RhHf2 (No. 139) by r2SCAN -> interband imaginary permittivity ε″ at 0.5 eV 62, interband imaginary permittivity ε″ at 0.75 eV 41, interband imaginary permittivity ε″ at 1 eV 24, interband imaginary permittivity ε″ at 1.25 eV 19, interband imaginary permittivity ε″ at 1.5 eV 21, interband imaginary permittivity ε″ at 2 eV 22
CuRhNiBa (No. 160) by r2SCAN -> interband imaginary permittivity ε″ at 3 eV 12, interband imaginary permittivity ε″ at 5 eV 4.6
Ti5SbP2 (I4/mcm) by r2SCAN -> interband imaginary permittivity ε″ at 0.5 eV 56, interband imaginary permittivity ε″ at 0.75 eV 58, interband imaginary permittivity ε″ at 1 eV 45, interband imaginary permittivity ε″ at 1.25 eV 30, interband imaginary permittivity ε″ at 1.5 eV 25, interband imaginary permittivity ε″ at 2 eV 18
La2Ir3AuSi4 (P-4m2) by r2SCAN -> interband imaginary permittivity ε″ at 0.5 eV 74, interband imaginary permittivity ε″ at 0.75 eV 56, interband imaginary permittivity ε″ at 1 eV 34, interband imaginary permittivity ε″ at 1.25 eV 27, interband imaginary permittivity ε″ at 1.5 eV 22, interband imaginary permittivity ε″ at 2 eV 11
In2MgCa (No. 62) by r2SCAN -> interband imaginary permittivity ε″ at 0.5 eV 52, interband imaginary permittivity ε″ at 0.75 eV 35, interband imaginary permittivity ε″ at 1 eV 34, interband imaginary permittivity ε″ at 1.25 eV 42, interband imaginary permittivity ε″ at 1.5 eV 46, interband imaginary permittivity ε″ at 2 eV 33
RuTiSi (No. 62) by r2SCAN -> interband imaginary permittivity ε″ at 3 eV 18, interband imaginary permittivity ε″ at 5 eV 10
ordered Zr0.5Ti0.5Mn (No. 123) by r2SCAN -> interband imaginary permittivity ε″ at 0.5 eV 42, interband imaginary permittivity ε″ at 0.75 eV 26, interband imaginary permittivity ε″ at 1 eV 22, interband imaginary permittivity ε″ at 1.25 eV 19, interband imaginary permittivity ε″ at 1.5 eV 15, interband imaginary permittivity ε″ at 2 eV 11
Al8ZnPd2 (No. 12) by r2SCAN -> interband imaginary permittivity ε″ at 0.5 eV 64, interband imaginary permittivity ε″ at 0.75 eV 58, interband imaginary permittivity ε″ at 1 eV 49, interband imaginary permittivity ε″ at 1.25 eV 50, interband imaginary permittivity ε″ at 1.5 eV 49, interband imaginary permittivity ε″ at 2 eV 37
ScMg2Cu9 (R-3m) by r2SCAN -> interband imaginary permittivity ε″ at 3 eV 8.1, interband imaginary permittivity ε″ at 5 eV 4.7
ordered Y2Sn0.25Ge0.75Te (No. 166) by r²SCAN+rVV10 -> interband imaginary permittivity ε″ at 3 eV 9.1, interband imaginary permittivity ε″ at 5 eV 9.8
W3Ta2Ti (No. 123) by r2SCAN -> interband imaginary permittivity ε″ at 0.5 eV 61, interband imaginary permittivity ε″ at 0.75 eV 24, interband imaginary permittivity ε″ at 1 eV 19, interband imaginary permittivity ε″ at 1.25 eV 16, interband imaginary permittivity ε″ at 1.5 eV 18, interband imaginary permittivity ε″ at 2 eV 13
Zn2Cu3La (No. 191) by r2SCAN -> interband imaginary permittivity ε″ at 0.5 eV 100, interband imaginary permittivity ε″ at 0.75 eV 53, interband imaginary permittivity ε″ at 1 eV 43, interband imaginary permittivity ε″ at 1.25 eV 33, interband imaginary permittivity ε″ at 1.5 eV 20, interband imaginary permittivity ε″ at 2 eV 8.8